Calculations on RbNi2Se3 (space group R-3m) with DFT-r2SCAN yield a n(Rb 4p) per atom summed over filled states of 6.0, a VBM-referenced center of mass of the occupied Rb 4p partial DOS of -11.50 eV, a n(Ni 3d) per atom summed over filled states of 8.7, a VBM-referenced center of mass of the occupied Ni 3d partial DOS of -1.47 eV, a n(Se 4p) per atom summed over filled states of 4.6 and a VBM-referenced center of mass of the occupied Se 4p partial DOS of -3.09 eV.
Calculations on Y5RuSb2 (space group Pnma) with r2SCAN+rVV10 yield a volume per atom of 26.6 Å³/atom.
Calculations on Cs3Tm2BiTe6 (space group C2/m) with r2SCAN+rVV10 yield a volume per atom of 38.7 Å³/atom.
Calculations on Ag4Au8Sb (space group Pmm2) with DFT-r2SCAN yield a theoretical band gap including spin-orbit coupling of 0.00 eV.
Calculations on SrZnSn2 (space group P21/m) with DFT-r2SCAN yield a N(EF) of 0.23 per eV per atom.
Calculations on Sc2Ti3Zn2 (space group R3m) with DFT-r2SCAN yield a second-order elastic constant C11 of 156 GPa, a second-order elastic constant C12 of 67.7 GPa, a second-order elastic constant C13 of 44.3 GPa, a second-order elastic constant C33 of 189 GPa, a second-order elastic constant C44 of 43.7 GPa and a second-order elastic constant C14 of 21.2 GPa.
Calculations on ordered BeSiAs1.5P0.5 (space group C2) with DFT-r2SCAN yield a n(Si 3p) per atom summed over filled states of 2.4, a n(As 4s) per atom summed over filled states of 1.4, a VBM-referenced center of mass of the occupied As 4s partial DOS of -11.17 eV, a n(As 4p) per atom summed over filled states of 3.6, a VBM-referenced center of mass of the occupied As 4p partial DOS of -3.20 eV and a n(P 3p) per atom summed over filled states of 3.6.
Calculations on Li5AmO6 (space group C2/m) with DFT-r2SCAN yield a hole mass along the b-axis of 2.8 m₀, a hole effective mass at 6° from the a* axis of 4.8 m₀ and a hole effective mass at 6 degrees from the crystallographic c direction of 10 m₀.
Calculations on Th2Al7 (space group Pbam) with DFT-r2SCAN yield a shortest Al–Al distance of 2.64 Å and a shortest Th–Al distance of 3.26 Å.
With r2SCAN+rVV10, we obtain for C9H10O3 (space group P21) a second-order elastic constant C46 of 4.2 GPa.
With r2SCAN+rVV10, we obtain for Sr2NiRhGe2 (space group Ibam) a strontium electric field gradient (Vzz) of -3.56 ×10²¹ V/m², an EFG asymmetry (Sr) of 0.22, a Sr quadrupolar coupling magnitude of 26.2 MHz, a highest nuclear quadrupole resonance frequency of strontium of 4.36 MHz, a nickel electric field gradient (Vzz) of 1.73 ×10²¹ V/m² and an EFG asymmetry (Ni) of 0.94.
Calculations on Tl3ScPu3S8 (space group R-3m) with r2SCAN+rVV10 yield a thallium electric field gradient (Vzz) of -7.61 ×10²¹ V/m², an EFG asymmetry (Tl) of 0.20, a scandium electric field gradient (Vzz) of 0.40 ×10²¹ V/m², an EFG asymmetry (Sc) of 0.00, a Sc quadrupolar coupling magnitude of 2.11 MHz and a highest nuclear quadrupole resonance frequency of scandium of 0.452 MHz.